DFT results

At the r2SCAN level, the (021) surface of Ta11PtSi24 (space group C2) shows a surface energy of 1.96 J/m2. At the r2SCAN level, the Cu<sub>7</sub>SrP<sub>8</sub>N<sub>16</sub>(101) surface (space group I-4) shows a surface energy of 0.38 J/m2. According to r2SCAN, the (112) surface of Rh3Pt (space group I4/mmm) has a surface energy of 2.12 J/m2. According to r2SCAN, the (10-1) surface of Sc3PtGe3 (space group C2/m) has a surface energy of 1.36 J/m2. According to r2SCAN, the Cd<sub>2</sub>Ge<sub>2</sub>As<sub>3</sub>P(100) surface (space group C2) has a surface energy of 0.69 J/m2. According to r²SCAN+rVV10, the (01-12) surface of AuSiP (space group R3m) (remark: may be polar) has a surface energy of 1.22 J/m2. According to r2SCAN, the (100) facet of Zr-Pd-Zn compound ZrPd<sub>6</sub>Zn (space group P4/mmm) has a surface energy of 1.61 J/m2. At the r²SCAN+rVV10 level, the Sn<sub>2</sub>In<sub>2</sub>CuAgS<sub>8</sub>(100) surface (space group C222<sub>1</sub>) (remark: may be polar) shows a surface energy of 0.72 J/m2. At the r2SCAN level, the (211) surface of TaNb6Sb (space group Pm-3) shows a surface energy of 2.38 J/m2. According to r2SCAN, the (20-21) facet of thorium cobalt silicide (ThCo<sub>3</sub>Si<sub>2</sub>) (space group P6/mmm) has a surface energy of 1.79 J/m2. According to r2SCAN, the (001) facet of gallium rhodium tin oxide (Ga<sub>16</sub>RhSn<sub>7</sub>O<sub>32</sub>) (space group Cm) (remark: may be polar) has a surface energy of 0.79 J/m2. At the r2SCAN level, the Mg<sub>4</sub>Se<sub>3</sub>S(11-23) surface (space group R3m) shows a surface energy of 0.71 J/m2. At the r²SCAN+rVV10 level, the (100) surface of Hg3BeSe4 (space group P-43m) shows a surface energy of 0.30 J/m2. According to r2SCAN, the (111) surface of SrWN3 (space group C2/m) has a surface energy of 0.82 J/m2. According to r²SCAN+rVV10, the (210) facet of magnesium indium sulfide (MgIn<sub>2</sub>S<sub>4</sub>) (space group P4<sub>1</sub>22) has a surface energy of 0.72 J/m2. At the r²SCAN+rVV10 level, the (11-21) facet of Li-Ag-Sn compound Li<sub>3</sub>Ag<sub>3</sub>Sn (space group P6<sub>3</sub>/m) shows a surface energy of 0.96 J/m2. According to r2SCAN, the (10-11) surface of HfSe (space group P-6m2) has a surface energy of 1.45 J/m2. According to r²SCAN+rVV10, the (211) facet of silver tin telluride (Ag<sub>3</sub>SnTe<sub>4</sub>) (space group I-42m) has a surface energy of 0.44 J/m2. At the r2SCAN level, the (201) surface of NaBa17Cr12S36 (space group C2) shows a surface energy of 0.64 J/m2. At the r²SCAN+rVV10 level, the GaAgTeSe(102) surface (space group I2<sub>1</sub>2<sub>1</sub>2<sub>1</sub>) shows a surface energy of 0.44 J/m2. According to r2SCAN, the (111) facet of yttrium cobalt germanide (Y<sub>2</sub>CoGe<sub>4</sub>) (space group Amm2) (non-spin-polarized) has a surface energy of 1.24 J/m2. At the r2SCAN level, the (210) surface of Ca6MoO8 (space group Fm-3m) shows a surface energy of 1.22 J/m2. According to r2SCAN, the (110) facet of strontium gallium arsenide (Sr<sub>5</sub>Ga<sub>2</sub>As<sub>6</sub>) (space group Pbam) (remark: may be polar) has a surface energy of 0.67 J/m2. At the r2SCAN level, the (130) facet of Y-Mg-Sn compound Y<sub>6</sub>Mg<sub>5</sub>Sn (space group Cmmm) shows a surface energy of 1.09 J/m2. According to r2SCAN, the (22-1) facet of lanthanum molybdenum oxide (LaMoO<sub>4</sub>) (space group P2<sub>1</sub>/c) has a surface energy of 0.68 J/m2. According to r2SCAN, the (110) surface of ZnBeO2 (space group Pna21) has a surface energy of 1.31 J/m2. At the r²SCAN+rVV10 level, the (110) facet of lithium ytterbium chloride (LiYb<sub>2</sub>Cl<sub>5</sub>) (space group C2/c) (remark: perhaps lowered by a distortion) shows a surface energy of 0.57 J/m2. At the r2SCAN level, the (10-14) facet of yttrium nitride (Y<sub>2</sub>N) (space group R-3m) shows a surface energy of 1.04 J/m2. At the r2SCAN level, the (411) surface of LaAl12 (space group I4/mmm) shows a surface energy of 0.99 J/m2. According to r2SCAN, the Ge<sub>11</sub>SiN<sub>16</sub>(101) surface (space group Pm) (remark: may be polar) has a surface energy of 1.74 J/m2. At the r²SCAN+U+rVV10 level, the WFeLaCaO<sub>6</sub>(01-1) surface (space group P1) (remark: may be polar) shows a surface energy of 1.31 J/m2. At the r2SCAN level, the (130) facet of molybdenum beryllium boride (Mo<sub>2</sub>Be<sub>3</sub>B<sub>2</sub>) (space group Cmmm) shows a surface energy of 2.12 J/m2.